Calculated properties

shorted MIM capacitor with a wurtzite AlN(0001) dielectric and W(111) electrodes, 8 cation planes thick, bcc W strained to fit the film, abrupt single-domain model, at the interface that the polarization points away from; r2SCAN+rVV10 (remark: not checked against measurements); number of contacts from film N to electrode W, normalized by interface area: 14.7 per nm²; shortest distance from a film nitrogen atom to an electrode tungsten atom: 1.97 Å; average N(film)–W(electrode) bond length: 2.37 Å; number of contacts from film Al to electrode W, normalized by interface area: 17.3 per nm²; shortest distance from a film aluminum atom to an electrode tungsten atom: 2.56 Å; average Al(film)–W(electrode) bond length: 3.03 Å
shorted MIM capacitor with a wurtzite Al0.67Sc0.33N(0001) dielectric and W(110) electrodes, 8 cation planes thick, ordered alloy with zigzag chains of the rarer cation, bcc W strained to fit the film, abrupt single-domain model, at the interface that the polarization points toward; r2SCAN+rVV10 (remark: not checked against measurements); number of contacts from film N to electrode W, normalized by interface area: 1.2 per nm²; shortest distance from a film nitrogen atom to an electrode tungsten atom: 2.72 Å; average N(film)–W(electrode) bond length: 2.72 Å; number of contacts from film Al to electrode W, normalized by interface area: 19.3 per nm²; shortest distance from a film aluminum atom to an electrode tungsten atom: 2.76 Å; average Al(film)–W(electrode) bond length: 3.04 Å